Calculated properties

With ωB97M-V//ωB97X-D3(BJ), we obtain for the gas-phase reaction Hf(CH3O)3Cp + Si(NH2)4 → Hf(NHSi(NH2)3)(CH3O)3 + CpH (second reactant: a molecular model of an amino group; surface modeled: silicon nitride) (remark: not checked against measurements; another of the model's groups binds in the highest saddle, which may lie too low) an activation enthalpy at 298 K relative to the separated reactants on the singlet surface of 54.3 kJ mol⁻¹.
Calculations on the gas-phase reaction GaCl2(StBu) → GaCl2(SH) + Me2C=CH2 with ωB97M(2)//PBE0-D3(BJ) (remark: not checked against measurements) yield a single-step barrier height in enthalpy at 298 K of 208.3 kJ mol⁻¹.
With ωB97M(2)//PBE0-D3(BJ), we obtain for the gas-phase reaction IrF5 + NH3 → IrF4(NH2) + HF (remark: not checked against measurements; the reactants first form a complex; the products need a change of spin; the barrier from the reactants' complex may be much higher) a single-step enthalpy barrier at 298 K from separated reactants of -116.7 kJ mol⁻¹.
With ωB97M(2)//PBE0-D3(BJ), we obtain for the gas-phase reaction BiMe3 + NH3 → BiMe2(NH2) + CH4 (remark: not checked against measurements; the barrier from the reactants' complex may be much higher) a single-step enthalpy barrier at 298 K from separated reactants of 182.6 kJ mol⁻¹.